Calculations on rhombohedral Ag6ZnGa8 [R-3] with r²SCAN yield an energy of formation of 0.09 eV per atom.